First-principles data

amorphous SiO2 with 4.1 OH per nm², reaction O-H* + Ru(EtCp)2 → O-Ru(EtCp)* + EtCpH (Ru(EtCp)2 = bis(ethylcyclopentadienyl)ruthenium) at a full inhibitor layer of benzotriazole (bound by benzotriazole + OH* → C6H4N3* + H2O; 2.1 per nm²), 1.45 nm² cell, gas at 10 Pa
functional: transition-state theory on ωB97M-V//r²SCAN+rVV10
remark: not checked against measurements; one patch of a glass that a learned potential made; the separated products may be too high; the slab has a lower form; with estimated vibrations
Arrhenius desorption energy E$_{des}$ of the gaseous product, T = 250 °C: 1.08 eV
log10 k$_{des}$ (k$_{des}$ in s⁻¹) for the gaseous product at 250 °C: 7.4